We ran r2SCAN+rVV10 on a surface Hf atom (bonded to 6 O; 0.8 Å below the adsorbate-free surface's top heavy atom) beside intact adsorbed BF3 on clean m-HfO2(001) (θ = 0.95 nm⁻²) (remark: the surface is metastable, as it has a lower form; partly dissociated, with a bond stretched by over 18%; at best metastable, as a reacted form is lower; a bond of the surface opens) and found that its shortest Hf-O bond distance is 2.04 Å and its longest Hf–O bond length is 2.23 Å.

When Ruddlesden-Popper-type Sr4Ti3O10 with lead substituting for 4 of the strontium atoms in 2 formula units (lowest-energy configuration found, zero stress, SG P1, ideal RP axes a ≤ b, single-domain, 0 K, strain held fixed) is calculated with r2SCAN+rVV10 with PBEsol's Born charges and ε∞ (remark: this method missed its lab check; the cell is polar, so this may be a frozen ferroelectric's response; its symmetry isn't settled), the effective dielectric constant along the a axis over a ±1 MV/cm field range is 107, the ΔP_a at E = 1 MV/cm (stiffer polarity) is 9.33 μC cm⁻², the energy stored per unit volume at 1 MV/cm along a, in the less easily polarised sense is 4.27 J/cm³, the field-induced polarization along a at 1 MV/cm (softer sense) is 9.48 μC cm⁻² and the energy-storage density W at E = 1 MV/cm (E ∥ a, softer sense) is 4.37 J/cm³.

When a Cl atom (in Cl2Ge; bonded to Ge; one of 2 alike) of the adsorbed product of the step O-H* + O-GeCl3* → (O)2GeCl2* + HCl (earlier: GeCl4 binds at O-H and loses Cl as HCl) on amorphous SiO2 surface at a coverage of 4.1 OH per nm² (θ = 0.69 nm⁻²) is calculated with r2SCAN ΔSCF on r2SCAN+rVV10 geometries (remark: not checked against measurements; one small patch, and a learned potential made the glass; the surface is metastable, as it has a lower form; the product may have lower forms), the chemical shift ΔE_b of the chlorine 2p3/2 binding energy relative to chlorine bonded to germanium in GeCl4 vapour is -0.68 eV, the initial-state contribution to the chlorine 2p3/2 chemical shift from chlorine bonded to germanium in GeCl4 vapour is -0.06 eV and the core-hole screening part of the Cl 2p3/2 CLS relative to Cl bonded to Ge in an isolated GeCl4 molecule is -0.62 eV.

We ran r2SCAN+rVV10 on the reaction AlCl3 → AlCl2* + Cl* (dissociative adsorption) on bare wurtzite ZnO(10-10) (simulation cell of area 1.34 nm²) (remark: charges from the smooth valence density) and found that its QTAIM charge on the reacting Zn atom at the transition state is 1.23 e, its QTAIM charge on the reacting O atom at the transition state is -1.41 e, its QTAIM charge on the reacting Al atom at the transition state is 2.43 e and its QTAIM charge on the reacting Cl atom at the transition state is -0.66 e.

We ran rev-vdW-DF2//r2SCAN+rVV10 on SiMe3Cl adsorbed on bare tetragonal SrTiO3(001), TiO2-ended (not dissociated, surface concentration 0.83E14 cm-2) (remark: not checked against measurements; the real surface's reconstruction is left out; at best metastable, as a reacted form is lower in r2SCAN+rVV10) and found that its adsorption energy, negative when adsorption is favourable is -0.65 eV.

When an In atom (bonded to 6 O; to 5 O without the defect; 2.57 Å from the defect) at an O vacancy holding two H (charge +2; as one H on metal and a hydroxyl; the missing O was bonded to 1 In, 1 Ga and 1 Zn; nearest metals Ga at 1.7 Å, In at 2.3 Å, Zn at 2.4 Å, In at 3.3 Å and Zn at 3.4 Å) in amorphous In-Ga-Zn-O (In:Ga:Zn = 2:1:2) is calculated with HSE06 on r2SCAN geometries (remark: such values missed their lab check, which had only other elements; a learned potential made the glass), the indium-115 quadrupolar coupling C_Q is 167 MHz.

We ran LAK ΔSCF on r2SCAN geometries on a Ga atom (with a share of the trapped electrons; neighbours O at 1.90, 1.91 and 1.97 Å; nearest metal In at 2.93 Å; 3.04 Å from the defect) at interstitial H (charge -1; as a hydroxyl; nearest metals Ga at 2.4 Å, In at 2.7 Å, Ga at 3.0 Å, Ga at 3.3 Å and Ga at 3.4 Å) in amorphous In-Ga-Zn oxide (In:Ga:Zn = 1:4:1) (remark: not checked against measurements; a learned potential made the glass; metals trap two of the electrons, and in HSE06 such forms are almost never as stable as charge +1; includes a lasting rearrangement of the glass; without the cell's charged background, about 0.2 eV higher per unit of positive charge) and found that its Ga 2p binding energy relative to the average for gallium in the defect-free film is -0.33 eV.

When hydrolytic cleavage of the silicon–germanium bond of the SiGe model compound SiH3-GeH3 facilitated by aqueous NH3 (with 3 extra explicit water molecules and 1 M etchant, via an associative route other than the lowest route identified) is calculated with LC-ωPBE-D3(BJ)/SMD//B3LYP-D4 (remark: this method missed its lab check; ωB97M-V's barriers for Ge and SiGe are far above those from measured etch rates), the effective activation Gibbs energy at 25 °C (maximum rise above the lowest preceding minimum, reactants included) is 77.9 kJ/mol.

When SiH3SiH2 on EtCp-precovered (1.9 nm⁻²) Co/Si-terminated CoSi(100) (A = 1.56 nm²) is calculated with RPBE//rev-vdW-DF2 (remark: the same calculation in rev-vdW-DF2 missed its lab check on clean surfaces), the formation energy (reference species: SiH4(g), H2(g)) is -1.23 eV.

We ran transition-state theory with Eckart tunneling on PBE0-D3(BJ)//ωB97X-D3(BJ) (ωB97X-V for some structures) on the silylation channel of the gas-phase MoOF4 + SiHCl3 reaction leading to MoO(SiCl3)F3 + HF (remark: not checked against measurements) and found that its log10 k at 100 °C (high-pressure limit, k in cm³ molecule⁻¹ s⁻¹) is -40.0, its log10 k at 200 °C (high-pressure limit, k in cm³ molecule⁻¹ s⁻¹) is -34.7, its log10 k at 300 °C (high-pressure limit, k in cm³ molecule⁻¹ s⁻¹) is -31.2 and its log10 k at 400 °C (high-pressure limit, k in cm³ molecule⁻¹ s⁻¹) is -28.7.

We ran LDA on an antiparallel bilayer of H-WTe2 on GaS in AbbA BaB stacking (sites lettered from the bottom, anions in capitals, strained to a common lattice) (remark: not checked against measurements) and found that its interlayer distance between facing atomic planes is 3.195 Å, its potential step (top vacuum minus bottom vacuum) is 25.6 mV, its interlayer shear mode (SM) frequency for rigid layers is 17.1 1/cm and its interlayer breathing frequency ω_LB in the rigid-layer model is 28.2 1/cm.

When the reaction CH3CH2CH3* → CH3CH2CH2* + H* on Si-terminated Mo5Si3(110) is calculated with r2SCAN+rVV10//rev-vdW-DF2 (remark: not checked against measurements), the reaction energy for separately adsorbed reactants and products is -0.32 eV.

When a Zn atom (bonded to 5 O; 3.93 Å from the defect) at interstitial H (charge -1; as H on metal; nearest metals In at 1.8 Å, In at 2.3 Å, In at 2.7 Å, In at 3.0 Å and Ga at 3.2 Å) in amorphous In-Ga-Zn-O (In:Ga:Zn = 3:1:1) is calculated with HSE06 on r2SCAN geometries (remark: such values missed their lab check; a learned potential made the glass; usually not the lowest form at this charge), the ⁶⁷Zn quadrupolar coupling constant C_Q is -25.5 MHz.

We ran r²SCAN on As on Si's site next to Sc on Si's site in 4H-SiC (P63mc) (in its lowest form at each charge) (remark: not checked against measurements) and found that its ΔV_rel (q = +1, E_F = E_V) is 11.3 Å3, its relaxation volume for q = +1, E_F at the CBM is 11.6 Å3, its linear strain dependence of the formation energy under in-plane biaxial tension on (001), defect charge +1, Fermi level pinned at the valence band edge is -372 meV/%, its minimum ∂E_form/∂ε over orientations, uniaxial tension along [100] with lateral relaxation, charge state +1, Fermi level at E_v is -155 meV/% and its formation energy change per unit tensile strain under [100] uniaxial stress, highest value over orientations, q = +1, E_F at the valence band maximum is -146 meV/%.

We ran r2SCAN+rVV10 on the reaction Mg* + 2 Cl* + Htfac(g) → Mg vacancy + MgCl(tfac)(g) + HCl(g) (tfac = trifluoroacetylacetonate) at a top Mg atom (originally bonded to 5 Cl) on (10-14) MgCl2 (cell area 1.56 nm²) (remark: this method missed its lab check on which materials etch) and found that its overall reaction energy per removed atom is 2.72 eV.

We ran r2SCAN with semicore states on an O atom (bonded to 2 Ga and 1 Zn at 1.80 to 1.93 Å) in a-GaZnO (Ga:Zn = 5:1) (defect-free quenched configuration #6) (remark: such values missed their lab check; a learned potential made the glass) and found that its ¹⁷O quadrupole coupling constant (C_Q) is 4.91 MHz.

When P-4m2 InAlP2 with 3.4×10²⁰ Be atoms/cm³ occupying 3.12% of the Al positions (ordered alloy, periodically repeated neutral dopants, lattice constants fixed at the undoped r2SCAN values, no SOC) is calculated with TASK on r2SCAN geometries (remark: the same calculation in HSE06 missed its lab check), the hole effective mass from the plasma frequency (undoped host in jellium, same p) is 0.581 m0 and the unscreened plasma energy of the pristine host with as many holes and a uniform compensating background charge is 0.898 eV.

When one He atom captured by the Si monovacancy in orthorhombic RhSi (rhodium silicide) (Pnma, No. 62) (He in 4-fold Rh coordination) is calculated with r²SCAN, the nearest He–Rh separation is 2.07 Å and the distance from He to the nearest ideal Si lattice site (vacant) is 0.48 Å.

When an ordered monolayer of the carboxylic acid C19H38O2 (R-COOH → RCOO* + H*, R = octadecyl, H* on a surface anion) on adsorbate-free AlN(10-10) (molecular coverage 2.59 nm⁻², 2 per periodic cell) is calculated with r2SCAN+rVV10 on rev-vdW-DF2 geometries (remark: not checked against measurements), the energy of reaction per attached molecule starting from the unfunctionalised substrate and the gas (negative if downhill) is -6.14 eV.

When the reaction Al(CH3)2* → AlCH3* + CH3(g) (desorption of a radical) at a surface As atom on otherwise clean AlAs(110) (1.36 nm² cell) is calculated with HSE06-D3(BJ)//r2SCAN+rVV10 (remark: not checked against measurements), the energy of desorption is 3.09 eV.

When bismuth-site lead in monoclinic BiSbTe3 (P2/m, No. 10) (alloy with an ordered atomic arrangement) is calculated with HSE (remark: this method missed its lab check), the highest stable charge q is 0.00 e and the lowest stable net charge is -1 e.

We ran r²SCAN on cleavage on the (001) plane of Bi2O2Se (I4/mmm) (anti-ThCr2Si2-type structure, cut between atomic planes 1.81 Å apart, with Se outermost on one side and Bi on the other) (remark: not checked against measurements) and found that its maximum traction under rigid separation is 15.0 GPa and its separation δ at maximum traction is 0.91 Å.

When decomposition of Mo(C6H6)2* to Mo(C6H6)* + C6H6* on t-MoSi2(112) with Si termination and a precoverage of 19.4 Mo/nm² (A = 1.65 nm²) is calculated with RPBE//rev-vdW-DF2 (remark: the barrier may be far too high, as the path may not begin at the reactant's lowest pose; the surface itself rearranges; the clean surface's value is doubtful; only an estimate, as no saddle converged; it binds differently on the clean surface), the ΔE_TS relative to the clean surface (gas-phase reference for both) is -3.99 eV.

When CO on Pt(111) precovered with 0.25 ML O in fcc sites, (2×2) cell (not dissociated, surface concentration 0.94E14 cm-2) is calculated with RPBE (remark: at best metastable, as a reacted form is lower in r2SCAN+rVV10; a bond of the surface opens), the shortest C_ads–O_surf bond distance is 1.29 Å.

When the complex formed by zirconium-site niobium and a vacancy on the oxygen sublattice in baddeleyite (zirconia) (charge -2, spin 1/2, on the O site with 4 Zr at a mean 2.21 Å, about C1 symmetry, nucleus: O with 2 Zr at 2.02 to 2.04 Å and 1 Nb at 2.07 Å, 2.07 Å from the atom with the most spin) is calculated with HSE (remark: the sign means little, as η is near 1), the C_Q(¹⁷O) is 0.89 MHz and the asymmetry of the EFG tensor is 0.98.

We ran a mean-field microkinetic model on r2SCAN+rVV10//rev-vdW-DF2 (worse than guessing on published processes) on thermal ALD of Ni on Ni(111) with an Ni(dmap)2 half-cycle followed by a CH3CH2OH half-cycle (doses: 10 Pa for 2 s then 100 Pa for 10 s, with 5 s purges, dmap: 1-dimethylamino-2-propoxide) (remark: this model missed its lab check; the model has no sink for the precursor's carbon, so any that stays limits growth; no growth of Ni, with solid C favoured; that may be false, as this functional puts deposition too far uphill) and found that its net Ni growth per cycle at 100 °C is 0.00 atoms/nm², its net Ni growth per cycle at 200 °C is 0.00 atoms/nm², its net Ni growth per cycle at 300 °C is 0.00 atoms/nm² and its net Ni growth per cycle at 400 °C is 0.00 atoms/nm².

When the SiH3CH3* → CH3* + SiH3* step on Si-terminated NiSi2(111) already holding 5.2 CH2CHCH2* per nm² (A = 1.15 nm²) is calculated with RPBE//rev-vdW-DF2 (remark: the surface itself rearranges; the layer has a lower arrangement that the search missed; the barrier may be too high, as the path starts above the reactants' lowest state; the layer rearranges into a higher form than its reference, and a lower one may exist; the search may have missed a lower arrangement of the layer; the reactant is unbound in this method, so this means little), the activation energy (E_a) relative to the adsorbed reactant state is 4.12 eV.

When Me-amd release from adsorbed SiCl3N(C(CH3)(NCH3))(CH3) to give adsorbed Me-amd and adsorbed SiCl3 on Ni/Si-terminated NiSi(010) (axes b < a < c) (Me-amd: N,N'-dimethylacetamidinate) is calculated with harmonic transition-state theory on optB88-vdW//rev-vdW-DF2 (remark: the same calculation in rev-vdW-DF2 missed its lab check on barriers; the saddle is mainly another motion than the bond's breaking), the log10(k_rev/s⁻¹) at 300 °C, per site at unit coverages is -7.7 and the log10 of the reactive sticking probability at 300 °C is -2.8.

We ran RPBE on a single Ta adatom at a B step (with a triangular microfacet) of Os(0001) and found that its E_step − E_terrace (adatom at the lower step edge) is -0.736 eV.

We ran HSE06 on r2SCAN geometries on an O atom (bonded to 3 In and 1 Zn; 3.36 Å from the defect) at an O vacancy holding one H (charge -1; as H on metal; the missing O was bonded to 3 In; nearest metals In at 1.9 Å, In at 2.0 Å, In at 3.4 Å, In at 3.5 Å and Zn at 3.5 Å) in amorphous In-Zn oxide (In:Zn = 5:1) (remark: such values missed their lab check; a learned potential made the glass; it may ionize in a larger cell; metals trap two of the electrons, and in HSE06 such forms are almost never as stable as charge +1) and found that its ¹⁷O quadrupole coupling constant (C_Q) is 2.53 MHz.

We ran HSE06-D3(BJ) on r2SCAN+rVV10 geometries on one sulfur atom on suspended graphene containing a single carbon vacancy (remark: barely checked against measurements) and found that its energy of the deepest site relative to adsorption on the pristine sheet is -6.96 eV.

When the reaction Ba(py)* + 2 F* → Ba vacancy + BaF2(py)(g) (py = pyridine) at a top Ba atom (originally bonded to 7 F) on (111) BaF2 (cell area 1.48 nm²) is calculated with RPBE//r2SCAN+rVV10 (remark: not checked against measurements), the energy to desorb the etch product is 3.66 eV.